First-principles data

r2SCAN+D3(BJ)-ATM predicts that the (100) surface of ZrNbGa (P4/nmm) (7.6 Å film) has a density of states within about 0.2 eV of the Fermi level of 0.846 states/eV per atom.

r2SCAN meta-GGA gives a N-on-O substitution (N_O) (3-fold site) in InMn2GaO6 (#146) (site fraction 1/24) a lattice constant a of 5.113 Å, a lattice constant c of 13.97 Å, a mean distance from the doped site to its 3 nearest neighbours of 1.949 Å and a change in volume per atom of -0.601 %.

DFT (PBEsol) predicts that TiV5Pd3 (Fmm2) has a volume of 14.0 Å³ per atom.

r2SCAN meta-GGA gives a Cd-on-Ti substitution (Cd_Ti) in Ni3Sn-type Ti3In (site fraction 1/18) a lattice constant a of 5.932 Å, a lattice constant c of 4.779 Å, a mean distance from the doped site to its 12 nearest neighbours of 2.975 Å and a change in volume per atom of 0.903 %.